With TM, we obtain for TlGaCl6 (R-3) a formation enthalpy of -0.9 eV/atom.